Simulation summary

formula  case  theory  remark  result
amorphous HfO2 with 6.7 OH per nm²  reaction O-H* + HfCp(NMe2)3 → O-Hf(C5H5)(NMe2)2* + HNMe2 (HfCp(NMe2)3 = (cyclopentadienyl)tris(dimethylamido)hafnium) at a full inhibitor layer of (dimethylamino)trimethylsilane (bound by SiMe3(NMe2) + H* → SiC3H9* + C2H7N; 2.5 per nm²), 1.19 nm² cell  r²SCAN+rVV10  not checked against measurements; a surface atom is drawn up, over an unknown barrier; one patch of a glass that a learned potential made  reaction energy from the separated reactants to the adsorbed products 0.30 eV
Σ37 (743)[-111] symmetric tilt grain boundary in bcc Ta  -  r2SCAN  this method missed its lab check; may include another fault beside the boundary; may depend on the cell's size  grain boundary energy (γ_gb) 0.862 J m⁻²; excess volume per unit area 0.05 Å